compound, system, theory, remark, BE(Te 3d5/2) relative to E_vac of the surface prior to adsorption (single-line experimental calibration) [eV]
α-cristobalite SiO2 (101) with silanol number αOH = 4.9 nm⁻² (single silanols), "Te atom (in C5H14OSbSiTe; bonded to Si and Sb) of the adsorbed product of the step O-Sb(OEt)2* + Te(SiMe3)2 → O-Sb(OEt)(Te(SiMe3))* + SiMe3(OEt) (earlier: Sb(OEt)3 binds at O-H and loses OEt as EtOH), surface coverage 0.61 nm⁻²", HSE06 ΔSCF on r2SCAN+rVV10 geometries, "its lab check passed, but had no case like this; its calibration, in a metal, may not carry over; the product may have lower forms; less sure, as electrons probably drifted into a level that the hole pulls down", 578.59